Computed values

TM predicts that Al$_4$PAsSb$_2$ [Cm] (remark: doubtful) has a m$_e$* of 0.33 mₑ.
vdW-DF2 predicts that PbCdSSe [C2/m] (remark: doubtful) has a m$_e$* of 0.17 mₑ.